DFT results

pristine W(110), reaction Hf(NMe2)4 → C8H23HfN4* + H* (by C-H scission; Hf(NMe2)4 = tetrakis(dimethylamido)hafnium) at a full inhibitor layer of butanal (bound by butanal → C4H7O* + ½ H2; 4.0 per nm²), 1.48 nm² cell, gas at 10 Pa / transition-state theory on r²SCAN+rVV10 (remark: not checked against measurements; an unconfirmed saddle; with estimated vibrations) / Arrhenius activation energy at 250 °C, relative to the adsorbed state: 1.21 eV / log10 of the first-order pre-exponential factor for reaction of the adsorbed species in s⁻¹ at 250 °C: 8.5 / lg(k/s⁻¹) for the reaction starting from the adsorbed state, 250 °C: -3.2 / log10 of the reaction probability per surface collision at 250 °C: -16.5
Dy-doped tetragonal (P42/nmc) ZrO2 with Dy on 18.8% of cation sites and compensating vacancies on 4.69% of O sites, stress-free, one quasi-random Zr26Dy6O61 cell / LDA (remark: the same calculation in r2SCAN+rVV10 missed its lab check; the tetragonal cell is distorted, and is tetragonal only on average; nearer to cubic than to tetragonal) / tr(ε^S)/3 (static, relative): 31.0 / minimum principal value of the static relative permittivity tensor at fixed strain: 28.8 / intermediate principal low-frequency dielectric constant at constant strain, ionic plus electronic: 30.4 / largest principal static εr at constant strain: 34.0
YRhIn (P-62m, No. 189), r2SCAN structure / PBEsol / ballistic conductance per unit area across the (0001) plane: 0.503 ×10¹⁵ S/m² / ballistic conductance per unit area across the (10-10) plane: 0.332 ×10¹⁵ S/m² / ballistic conductance per unit area across the (11-20) plane: 0.334 ×10¹⁵ S/m² / ballistic conductance per unit area across the (10-11) plane: 0.500 ×10¹⁵ S/m²
gas-phase dissociative ionization e⁻ + InCl2(NHtBu) → InCl(NHtBu)⁺ + Cl + 2 e⁻ / ωB97M-V//ωB97X-D3(BJ) (remark: not checked against measurements) / 0 K thermochemical limit for the reaction: 10.83 eV
amorphous Si3N4 with 4.3 NH2 and 4.3 NH per nm², Mg atom (bonded to 6 C, and to 2 N of the surface) of intact adsorbed MgCp2, coverage 0.86 per nm² / HSE06 ΔSCF on r²SCAN+rVV10 geometries (remark: not checked against measurements; one small patch, and a learned potential made the glass; the surface is metastable, as it has a lower form; partly dissociated, with a bond stretched by over 18%) / core-level Mg 2p3/2 binding-energy shift (relative to Mg bonded to 10 C in gaseous MgCp2): -2.39 eV
bare Ir(111) surface, Ga atom (in C2H6Ga; bonded to 2 C, and to 3 Ir of the surface) of the adsorbed product of the step GaMe3 → GaMe2* + Me*, coverage 0.98 per nm² / r²SCAN on r²SCAN+rVV10 geometries (remark: the product may have lower forms) / Bader charge on Ga in the ground state: 1.03 e / final-state Bader charge of Ga, including the core-hole charge: 1.11 e / number of electrons gained by the adsorbate on core-hole formation from Bader analysis, which overestimates the charge transfer: 0.86
perovskite-structured SrZrO3, (001) film at -2% biaxial strain, space group P21/m, pseudocubic axes a ≤ b / r²SCAN+rVV10 (remark: not checked against measurements) / a-axis lattice constant: 4.018 angstrom / b lattice parameter: 4.018 angstrom / length of lattice vector c: 4.165 angstrom / cell volume per formula unit: 67.25 Å³ / mean angle subtended at a shared anion by adjacent octahedral cations: 154.8 ° / greatest deviation of any interaxial angle from 90°: 0.2 °
amorphous InGaZnO4 cooled from the melt at 270 K/ps, O atom (of those within 4 Å) whose 1s level changes most at an O vacancy (charge +2) / LAK ΔSCF on r²SCAN geometries (remark: not checked against measurements; a learned potential made the glass; without the cell's charged background, about 0.2 eV higher per unit of positive charge; some sites aren't minima in HSE06; some sites include a lasting rearrangement of the glass) / O 1s BE shift vs. the defect-free film's O mean (average of 32 sites): 0.60 eV / O 1s core-level binding energy shift relative to the O average in the defect-free film (minimum over 32 sites): -0.99 eV / O 1s binding energy minus its mean over O atoms in the defect-free film, highest of 32 sites: 1.42 eV / site-averaged oxygen 1s core-electron binding energy shift (ΔCEBE) for the 4 sites bonded to 2 indium and 1 gallium atoms, relative to the oxygen mean in the defect-free film: -0.01 eV / site-averaged oxygen 1s core-electron binding energy shift (ΔCEBE) for the 3 sites bonded to 2 indium and 2 zinc atoms, relative to the oxygen mean in the defect-free film: 0.30 eV / site-averaged oxygen 1s core-electron binding energy shift (ΔCEBE) for the 6 sites bonded to 1 indium and 2 gallium atoms, relative to the oxygen mean in the defect-free film: 1.19 eV